Computed values

Q: What does r2SCAN+rVV10 give for C6H4Br2S3 (No. 14)?
A: The hole effective mass m_h* at 16° from the (001) normal is 2.0 mₑ, the effective mass of holes in the b direction is 2.2 mₑ and the hole effective mass at 16 degrees from the crystallographic a direction is 16 mₑ.

Q: What does r2SCAN+rVV10 give for C14H12BNO8 (No. 2)?
A: The hole mass m_h at 6° off the b-axis is 18 mₑ and the effective hole mass 20° away from the [10−1] direction is 45 mₑ.

Q: What does r2SCAN+rVV10 give for HfNBr (No. 59)?
A: The a-axis hole effective mass is 0.36 mₑ and the effective mass of holes in the b direction is 0.53 mₑ.

Q: What does r2SCAN+rVV10 give for K2PtI6 (No. 128)?
A: The basal-plane hole effective mass is 1.3 mₑ and the c-axis hole mass m_h,c is 5.9 mₑ.

Task: estimate the r2SCAN+rVV10 result for Tb5C2Br9 (No. 14).
Answer: hole effective mass m_h* at 6° from the (001) normal 6.5 mₑ, effective mass of holes in the b direction 19 mₑ and hole effective mass at 6 degrees from the crystallographic a direction 31 mₑ

Task: estimate the r2SCAN+rVV10 result for C10H14Cl2MnN2O2 (No. 2).
Answer: hole effective mass m_h* at 18° from the (001) normal 42 mₑ

Q: What does r2SCAN+rVV10 give for C12H12Cl6Cu2Zr (No. 11)?
A: The effective mass of holes at 2° to the c-axis is 4.5 mₑ and the effective mass of holes in the b direction is 4.8 mₑ.

Task: estimate the r2SCAN+rVV10 result for NaBaBSe3 (C2/m).
Answer: effective mass of holes in the b direction 0.45 mₑ, hole effective mass at 3 degrees from the crystallographic a direction 0.68 mₑ and hole effective mass m_h* at 3° from the (001) normal 19 mₑ

Q: What does r²SCAN give for YRhNpO6 (No. 163)?
A: The basal-plane hole effective mass is 2.7 mₑ and the c-axis hole mass m_h,c is 2.8 mₑ.

Q: What does r²SCAN give for Na4Sr3P4 (No. 71)?
A: The effective mass of holes in the b direction is 0.30 mₑ, the a-axis hole effective mass is 0.81 mₑ and the c-axis hole mass m_h,c is 2.2 mₑ.